Task: estimate the WC result for Zn substituting for Ni in Sc3Ru2Ni in P4/mmm (1 in 4).
Answer: density of states N(E) averaged over approximately E$_F$ ± 0.4 eV 0.523 states/eV per atom

Task: estimate the r2SCAN+rVV10 result for Mo substituting for Y in fergusonite YNbO4 in C2/c (1 in 4).
Answer: total spin moment m$_s$ of the cell 3 Bohr magnetons